With HSE06 hybrid DFT, we obtain for a neutral V_Fe center in FeNi₃S₄ in P4̄3m (32-atom cell) (remark: doubtful) a total spin moment per cell of 4 Bohr magnetons and a max. atomic spin moment ms of 3.036 Bohr magnetons.